When a Zn atom (bonded to 4 O; 2.46 Å from the defect) at interstitial H (charge -1; as a hydroxyl; nearest metals Zn at 2.5 Å, In at 2.7 Å, Ga at 2.9 Å, In at 3.0 Å and In at 3.0 Å) in a-InGaZnO4 model prepared by cooling at 270 K/ps is calculated with HSE06 on r²SCAN geometries (remark: such values missed their lab check; a learned potential made the glass; it may ionize in a larger cell; metals trap two of the electrons, and in HSE06 such forms are almost never as stable as charge +1), the ⁶⁷Zn quadrupole coupling C_Q (eQV_zz/h) is -20.8 MHz.
We ran r²SCAN on a Zn atom (neighbours O at 1.97, 1.97 and 2.07 Å; H at 1.61 Å; nearest metal Zn at 2.63 Å; 1.61 Å from the defect) at interstitial H (charge -1; as H on metal; nearest metals Zn at 1.6 Å, Zn at 1.7 Å, In at 2.7 Å, Zn at 2.7 Å and In at 2.8 Å) in amorphous In-Zn oxide (In:Zn = 1:3) (remark: such values missed their lab check; a learned potential made the glass; usually not the lowest form at this charge) and found that its ⁶⁷Zn quadrupole coupling C_Q (eQV_zz/h) is 16.7 MHz and its asymmetry ηQ of the quadrupole coupling tensor is 0.25.
We ran LAK on r²SCAN geometries on a Zn atom (bonded to 5 O; 2.36 Å from the defect) at interstitial H (charge -1; as a hydroxyl; nearest metals Zn at 2.4 Å, In at 2.6 Å, In at 2.6 Å, In at 3.0 Å and In at 3.0 Å) in amorphous In-Ga-Zn oxide (In:Ga:Zn = 4:2:3) (remark: such values missed their lab check; a learned potential made the glass; it may ionize in a larger cell; metals trap two of the electrons, and in HSE06 such forms are almost never as stable as charge +1; includes a lasting rearrangement of the glass) and found that its ⁶⁷Zn quadrupole coupling C_Q (eQV_zz/h) is -10.9 MHz.
We ran LAK on r²SCAN geometries on a Zn atom (bonded to 4 O at 1.87 to 2.02 Å) in amorphous In-Ga-Zn-O (In:Ga:Zn = 1:3:6) (melt-quench model no. 4, without defects) (remark: such values missed their lab check; a learned potential made the glass; the sign means little, as η is near 1) and found that its ⁶⁷Zn quadrupole coupling C_Q (eQV_zz/h) is -15.6 MHz.
We ran r²SCAN on a Zn atom (bonded to 3 O and 1 H; to 4 O without the defect; 1.76 Å from the defect) at an O vacancy holding one H (charge -1; as H on metal; the missing O was bonded to 1 Ga and 3 Zn; nearest metals Zn at 1.5 Å, Zn at 1.6 Å, Zn at 1.8 Å, Zn at 2.0 Å and Zn at 3.3 Å) in amorphous gallium zinc oxide with an atomic Ga:Zn ratio of 1:2 (remark: such values missed their lab check; a learned potential made the glass; metals trap two of the electrons, and in HSE06 such forms are almost never as stable as charge +1) and found that its ⁶⁷Zn quadrupole coupling C_Q (eQV_zz/h) is -23.8 MHz and its asymmetry ηQ of the quadrupole coupling tensor is 0.74.